Computed values

When Ba2MnO3F (P4/nmm) (at 300 K) is calculated with r2SCAN+U, the median free path (heat carriers) is 12 nm, the median speed (heat carriers) is 2.3 km/s and the median lifetime (heat carriers) is 5.1 ps.
When Ca2MnAs2 (Cmc21) (at 300 K) is calculated with DFT (r2SCAN), the median free path (heat carriers) is 24 nm, the median speed (heat carriers) is 2.3 km/s and the median lifetime (heat carriers) is 8.6 ps.
We ran DFT (r2SCAN) on perovskite RbPdF3 (at 300 K) and found that its median free path (heat carriers) is 2.9 nm, its median speed (heat carriers) is 2.1 km/s and its median lifetime (heat carriers) is 1.5 ps.
When titanium oxybromide (Pmmn, No. 59) (at 300 K) is calculated with r2SCAN+U+rVV10, the median free path (heat carriers) is 23 nm, the median speed (heat carriers) is 2.8 km/s and the median lifetime (heat carriers) is 8.3 ps.
We ran r2SCAN+rVV10 on Ba4GeI4 (C2/m) (at 300 K) and found that its median free path (heat carriers) is 19 nm, its median speed (heat carriers) is 1.3 km/s and its median lifetime (heat carriers) is 13 ps.
When Zr2O(AsO4)2 (Cmce) (at 300 K) is calculated with DFT (r2SCAN), the median free path (heat carriers) is 11 nm, the median speed (heat carriers) is 2.9 km/s and the median lifetime (heat carriers) is 2.9 ps.
We ran r2SCAN+U on BiCoO(PO4) (P21/c) (at 300 K) and found that its median free path (heat carriers) is 31 nm, its median speed (heat carriers) is 2.3 km/s and its median lifetime (heat carriers) is 12 ps.
When Mo2Te3Se (P-6m2) (at 600 K) is calculated with r2SCAN+rVV10, the median free path (heat carriers) is 48 nm, the median speed (heat carriers) is 2.3 km/s and the median lifetime (heat carriers) is 18 ps.
We ran DFT (r2SCAN) on Sr3Pd2O6 (C2/c, No. 15) (at 600 K) and found that its median free path (heat carriers) is 13 nm, its median speed (heat carriers) is 2.8 km/s and its median lifetime (heat carriers) is 4.5 ps.
When AlB2-type yttrium diboride (at 600 K) is calculated with DFT (r2SCAN), the median free path (heat carriers) is 49 nm, the median speed (heat carriers) is 4.3 km/s and the median lifetime (heat carriers) is 11 ps.
We ran r2SCAN+U on HfVO4 (P2/c, No. 13) (at 300 K) and found that its median free path (heat carriers) is 38 nm, its median speed (heat carriers) is 3.4 km/s and its median lifetime (heat carriers) is 11 ps.
We ran DFT (r2SCAN) on PbFCl-type strontium fluorobromide (at 600 K) and found that its median free path (heat carriers) is 3.4 nm, its median speed (heat carriers) is 2.0 km/s and its median lifetime (heat carriers) is 1.8 ps.